First-principles data

* AlGeP (space group #156): DFT-HSE06 calculated band gap 1.27 eV
* KLaBaF₆ (space group #143): DFT-HSE06 calculated band gap 9.06 eV